First-principles data

MACE-MPA-0 (machine-learned potential) run on Cu2GaAlO4 [P-3m1], +3.6% biaxial strain in the (10-10) plane, other dimensions held finished: lowest zone-center optical phonon frequency (negative if imaginary) = 66.36 cm-1
DFT (LDA) run on diindium trioxide [No. 167], at the lattice parameters of Ti2O3 finished: lowest zone-center optical phonon frequency (negative if imaginary) = 96.58 cm-1
PET-OMAD-S (machine-learned potential) run on B4PAs2Sb [No. 25] finished: lowest zone-center optical phonon frequency (negative if imaginary) = 122.9 cm-1
DFT-PBE run on NbWMo2Ge8 [No. 47] finished: lowest zone-center optical phonon frequency (negative if imaginary) = 116.0 cm-1
PET-OMat-S (machine-learned potential) run on Al3P2As [No. 119] finished: lowest zone-center optical phonon frequency (negative if imaginary) = 103.1 cm-1
PET-MAD-S 1.6+D3(BJ) (machine-learned potential) run on Ca2Cl3Br [P3m1] finished: lowest zone-center optical phonon frequency (negative if imaginary) = 28.31 cm-1
MACE-MPA-0+D3(BJ) (machine-learned potential) run on GaAlNP [No. 156], under uniaxial strain of -1% in the [11-20] direction finished: lowest zone-center optical phonon frequency (negative if imaginary) = 114.2 cm-1
DFT-PBEsol run on HfSiC2 [P63mc], +1.6% biaxial strain in the (0001) plane finished: lowest zone-center optical phonon frequency (negative if imaginary) = 53.78 cm-1